Computed values

According to DFT-r2SCAN, an O atom (bonded to 1 In, 1 Ga and 1 Zn; 3.05 Å from the defect) at interstitial H (charge -1; as a hydroxyl; nearest metals Ga at 2.2 Å, Zn at 2.4 Å, Zn at 2.5 Å, Ga at 2.5 Å and Zn at 2.6 Å) in amorphous indium gallium zinc oxide with an atomic ratio of In:Ga:Zn = 1:2:1 (remark: not checked against measurements; a learned potential made the glass; metals trap two of the electrons, and in HSE06 such forms are almost never as stable as charge +1; includes a lasting rearrangement of the glass; without the cell's charged background, about 0.2 eV higher per unit of positive charge; with the core hole its sign may differ) has an O 1s binding energy shift in the initial-state approximation, relative to the O mean in the pristine film of -0.40 eV and an O 1s binding energy shift in the initial-state approximation, relative to the same atom without the defect of -0.25 eV.